Calculated properties

Task: estimate the PBE0-D3(BJ)/SMD//B3LYP-D4 with 12 explicit outer waters result for the reaction of [Pd(C₃H₄N₂)(H₂O)₃]²⁺ with C₃H₄N₂ in water to give [Pd(C₃H₄N₂)₂(H₂O)₂]²⁺ and H₂O (ligand, in any protonation state: pyrazole) (remark: the same calculation in ωB97M-V/SMD missed its lab check; the method's mean absolute error on like measurements is 3.3 log units).
Answer: log10 of the binding constant at 25 °C 9.3

Task: estimate the DLPNO-CCSD(T)/CBS//B3LYP-D4 plus ωB97M-V/SMD solvation with no outer waters result for [Ag(C₃H₄N₂)(OH)](aq) + C₃H₃N₂⁻(aq) ⇌ [Ag(C₃H₃N₂)₂]⁻(aq) + H₂O (ligand, in any protonation state: imidazole) (remark: the same calculation in ωB97M-V/SMD missed its lab check; the method's mean absolute error on like measurements is 9.5 log units).
Answer: log10 of the binding constant at 25 °C 9.4

Q: What does LC-ωPBE-D3(BJ)/SMD//B3LYP-D4 with no outer waters give for the reaction [Ce(H₂O)₈]³⁺ + CHO₂⁻ ⇌ [Ce(CHO₂)(H₂O)₇]²⁺ + H₂O in aqueous solution (ligand, in any protonation state: formate) (remark: the same calculation in ωB97M-V/SMD missed its lab check; the method's mean absolute error on like measurements is 10.4 log units)?
A: The log10 of the binding constant at 25 °C is 5.6.

Q: What does PBE0-D3(BJ)/SMD//B3LYP-D4 with no outer waters give for the aqueous complexation of [Pd(C₂H₈N₂)(H₂O)₂]²⁺ by C₂H₈N₂ yielding [Pd(C₂H₈N₂)₂]²⁺ + 2 H₂O (ligand, in any protonation state: ethylenediamine) (remark: the same calculation in ωB97M-V/SMD missed its lab check; the method's mean absolute error on like measurements is 10.0 log units)?
A: The log10 of the binding constant at 25 °C is 26.6.

Task: estimate the r2SCAN-D4/SMD//B3LYP-D4 with no outer waters result for the reaction [Co(H₂O)₆]³⁺ + C₃H₃N₂⁻ ⇌ [Co(C₃H₄N₂)(OH)(H₂O)₄]²⁺ + H₂O in aqueous solution (ligand, in any protonation state: imidazole) (remark: the same calculation in ωB97M-V/SMD missed its lab check; the method's mean absolute error on like measurements is 10.1 log units).
Answer: log10 of the binding constant at 25 °C 34.1

Q: What does LC-ωPBE-D3(BJ)/SMD//B3LYP-D4 with no outer waters give for the reaction of [Pt(C₃H₄N₂)(H₂O)₃]²⁺ with C₃H₄N₂ in water to give [Pt(C₃H₄N₂)₂(H₂O)₂]²⁺ and H₂O (ligand, in any protonation state: imidazole) (remark: the same calculation in ωB97M-V/SMD missed its lab check; the method's mean absolute error on like measurements is 10.4 log units)?
A: The log10 of the binding constant at 25 °C is 16.7.

Q: What does ωB97M-V/SMD//B3LYP-D4 with 12 explicit outer waters give for F⁻ coordination to aqueous [GeF₂(H₂O)] forming [GeF₃]⁻ with loss of H₂O (remark: this method missed its lab check; the method's mean absolute error on like measurements is 2.5 log units)?
A: The log10 of the binding constant at 25 °C is 3.3 and the standard Gibbs energy of reaction at 25 °C is -18.8 kJ/mol.

Q: What does ωB97M-V/SMD//B3LYP-D4 with 12 explicit outer waters give for the reaction of [Ru(C₃H₄N₂)(H₂O)₅]²⁺ with C₃H₄N₂ in water to give [Ru(C₃H₄N₂)₂(H₂O)₄]²⁺ and H₂O (ligand, in any protonation state: imidazole) (remark: this method missed its lab check; the method's mean absolute error on like measurements is 2.5 log units)?
A: The log10 of the binding constant at 25 °C is 7.9 and the standard Gibbs energy of reaction at 25 °C is -45.3 kJ/mol.

Task: estimate the PBE0-D3(BJ)/SMD//B3LYP-D4 with 12 explicit outer waters result for the aqueous equilibrium [Ce(H2O)8]³⁺ + C6H15NO3 ⇌ [Ce(C6H15NO3)(H2O)5]³⁺ + 3 H2O (ligand, in any protonation state: triethanolamine) (remark: the same calculation in ωB97M-V/SMD missed its lab check; the method's mean absolute error on like measurements is 3.3 log units).
Answer: log10 of the binding constant at 25 °C 5.1

Task: estimate the LC-ωPBE-D3(BJ)/SMD//B3LYP-D4 with no outer waters result for the reaction of [Cd(C₃H₄N₂)(H₂O)₅]²⁺ with C₃H₄N₂ in water to give [Cd(C₃H₄N₂)₂(H₂O)₄]²⁺ and H₂O (ligand, in any protonation state: imidazole) (remark: the same calculation in ωB97M-V/SMD missed its lab check; the method's mean absolute error on like measurements is 10.4 log units).
Answer: log10 of the binding constant at 25 °C 3.7

Q: What does ωB97M-V/SMD//B3LYP-D4 with no outer waters give for the reaction [In(C₃H₂O₄)₂(H₂O)₂]⁻(aq) + C₃H₂O₄²⁻(aq) ⇌ [In(C₃H₂O₄)₃]³⁻(aq) + 2 H₂O (ligand, in any protonation state: malonate) (remark: this method missed its lab check; the method's mean absolute error on like measurements is 9.3 log units; a structure keeps a stray imaginary mode)?
A: The log10 of the binding constant at 25 °C is 11.9 and the standard Gibbs energy of reaction at 25 °C is -67.8 kJ/mol.

Q: What does PBE0-D3(BJ)/SMD//B3LYP-D4 with no outer waters give for the aqueous equilibrium [Ce(H2O)8]³⁺ + CO3²⁻ ⇌ [Ce(CO3)(H2O)7]⁺ + H2O (ligand, in any protonation state: carbonate) (remark: the same calculation in ωB97M-V/SMD missed its lab check; the method's mean absolute error on like measurements is 10.0 log units)?
A: The log10 of the binding constant at 25 °C is 18.0.